Ca$_4$N$_2$ClI (P$\bar{6}$m2) was studied in DFT-PBEsol, where its lowest zone-centre optic mode frequency (negative when imaginary) equals 62.91 cm-1, its one-third of the trace of the high-frequency dielectric tensor equals 5.299, its mean long-wavelength refractive index equals 2.302 and its Δn (n$_e$ − n$_o$) equals -0.061.
Ti2InN (R3m) (on the lattice of Hf2InN) was studied in DFT-HSE06, where its lowest zone-centre optic mode frequency (negative when imaginary) equals 61.57 cm-1.
PbZn$_4$Te$_2$Se$_3$ (Cm) was studied in DFT-HSE06, where its lowest zone-centre optic mode frequency (negative when imaginary) equals 33.13 cm-1.
Within DFT-PBEsol, LiTiRuAs (F$\bar{4}$3m) is found to have a lowest zone-centre optic mode frequency (negative when imaginary) of 203.3 cm-1, a one-third of the trace of the high-frequency dielectric tensor of 20.63, a mean long-wavelength refractive index of 4.542 and a Δn (n$_e$ − n$_o$) of 0.000.
Within DFT-PBEsol, K2SeS (P63mc) (+1.5% biaxial strain in the (0001) plane) is found to have a lowest zone-centre optic mode frequency (negative when imaginary) of 42.37 cm-1.
Within DFT-r2SCAN, In3Al3Sb5As (P3m1) is found to have a lowest zone-centre optic mode frequency (negative when imaginary) of 25.70 cm-1, a mean κ$_{lat}$ (T = 300 K) of 13.06 W/m-K, a phonon thermal conductivity perpendicular to the c-axis at 300 K of 15.79 W/m-K and an average κ$_L$ at 300 K (isotopically pure) of 13.21 W/m-K.
Sc2Te (I4/mmm) (+3% biaxial strain in the (001) plane, other dimensions held) was studied in PET-OMat-S (machine-learned potential), where its lowest zone-centre optic mode frequency (negative when imaginary) equals 75.05 cm-1.
Within DFT-PBEsol, CuScGeS$_4$ (I$\bar{4}$) is found to have a lowest zone-centre optic mode frequency (negative when imaginary) of 70.86 cm-1, a one-third of the trace of the high-frequency dielectric tensor of 7.599 and a mean long-wavelength refractive index of 2.757.
Within DFT-PBEsol, V2FePd5 (I4/mmm) (on the lattice of Co2FePd5) is found to have a lowest zone-centre optic mode frequency (negative when imaginary) of 114.7 cm-1.
Within HISS, AlB2-type chromium diboride (P6/mmm) is found to have a lowest zone-centre optic mode frequency (negative when imaginary) of 446.9 cm-1.
B$_2$PAs (P$\bar{4}$m2) (+1.5% shear strain between [100] and [001]) was studied in DFT-r2SCAN, where its lowest zone-centre optic mode frequency (negative when imaginary) equals 261.0 cm-1, its mean κ$_{lat}$ (T = 300 K) equals 404.4 W/m-K, its phonon thermal conductivity perpendicular to the c-axis at 300 K equals 436.8 W/m-K, its lattice contribution to the c-axis thermal conductivity at 300 K equals 339.5 W/m-K and its average κ$_L$ at 300 K (isotopically pure) equals 431.6 W/m-K.
Within DFT-r2SCAN, SrIn2S2Se2 (Cccm) is found to have a lowest zone-centre optic mode frequency (negative when imaginary) of 49.69 cm-1, a mean κ$_{lat}$ (T = 300 K) of 1.923 W/m-K and an average κ$_L$ at 300 K (isotopically pure) of 1.938 W/m-K.
VCrIr$_3$Mn$_3$ (P$\bar{6}$m2) was studied in DFT-PBEsol, where its lowest zone-centre optic mode frequency (negative when imaginary) equals 105.5 cm-1.
LiHfPtTl (F$\bar{4}$3m) was studied in MACE-MPA-0 (machine-learned potential), where its lowest zone-centre optic mode frequency (negative when imaginary) equals 125.0 cm-1.
Within PET-OMAD-S (machine-learned potential), CdMg4S2Se3 (R3m) is found to have a lowest zone-centre optic mode frequency (negative when imaginary) of 29.28 cm-1.
RbLaO2 (P63/mmc) was studied in r²SCAN+D4, where its lowest zone-centre optic mode frequency (negative when imaginary) equals 38.03 cm-1, its one-third of the trace of the high-frequency dielectric tensor equals 3.556, its mean long-wavelength refractive index equals 1.886 and its Δn (n$_e$ − n$_o$) equals -0.146.
Within AM05, LaSc$_2$Ga$_2$ (I4/mmm) is found to have a lowest zone-centre optic mode frequency (negative when imaginary) of 111.2 cm-1.
Within DFT-r2SCAN, B$_2$Al$_4$P$_5$As (P3m1) (+0.75% biaxial strain in the (0001) plane) is found to have a lowest zone-centre optic mode frequency (negative when imaginary) of 62.78 cm-1.
Within DFT (LDA), hcp titanium (+1.5% shear strain between [11-20] and [1-100]) is found to have a lowest zone-centre optic mode frequency (negative when imaginary) of 110.5 cm-1.
Within DFT-r2SCAN, Nb$_5$Ru (P4/mmm) (-0.8% uniaxial strain along [100]) is found to have a lowest zone-centre optic mode frequency (negative when imaginary) of 78.62 cm-1.
Within DFT-r2SCAN, RuRh$_2$Zn (Cmmm) is found to have a lowest zone-centre optic mode frequency (negative when imaginary) of 47.68 cm-1.
Ba3Hf2O7 (I4/mmm) (+1.5% biaxial strain in the (100) plane) was studied in DFT-r2SCAN, where its lowest zone-centre optic mode frequency (negative when imaginary) equals 62.13 cm-1, its one-third of the trace of the high-frequency dielectric tensor equals 4.137 and its mean long-wavelength refractive index equals 2.034.
Within DFT-r2SCAN, Ga$_2$Al$_2$B$_3$P$_7$ (Imm2) is found to have a lowest zone-centre optic mode frequency (negative when imaginary) of 90.56 cm-1.
HgGeS (P3m1) (-1.2% biaxial strain in the (0001) plane) was studied in rVV10, where its lowest zone-centre optic mode frequency (negative when imaginary) equals 21.50 cm-1.